{"formula": "Pb4Sn2S5Se", "sg": "Pm", "case": "As substituting for S (site 1 of 5), 1 in 20", "xc": "MACE-MPA-0 (machine-learned potential)", "remark": "doubtful: it includes the strain energy of another functional's geometry", "ΔE_sub [eV]": 1.22}
{"formula": "SrSeO3", "sg": "P21/m", "case": "(001) surface, 12.5 Å film", "xc": "DFT (PBEsol)", "CBM depth below vacuum [eV]": 2.06}
{"formula": "orthorhombic TaMo", "sg": "Pmmm", "case": "(001) surface, 11.4 Å thin film", "xc": "HSE06 hybrid DFT", "density of states within about 0.2 eV of the Fermi energy [states/eV per atom]": 0.651}
{"formula": "monoclinic Li5CuO4", "sg": "C2/m", "xc": "HSE06 hybrid DFT", "average volume per atom [Å^3/atom]": 9.3}
{"formula": "cubic TaNb5", "sg": "F-43m", "xc": "HSE06 hybrid DFT", "calculated energy gap [eV]": 0.00}
{"formula": "triclinic AgSe2O5", "sg": "P-1", "case": "Cu_i^{0}, supercell of 32 atoms", "xc": "PBEsol+D3(BJ)", "remark": "doubtful: a label or description may not fit the structure that was computed", "total magnetic moment per cell [μB]": 0.992, "max. atomic spin moment ms [μB]": 0.435}
{"formula": "tetragonal TiWRu3Co3", "sg": "P-4m2", "case": "Mg_Ti, substitution level 1/4", "xc": "HSE06 hybrid DFT", "ΔE_sub [eV]": 2.46}
{"formula": "monoclinic InGeS3", "sg": "C2/m", "xc": "rVV10", "CBM effective mass [m_0]": 0.30}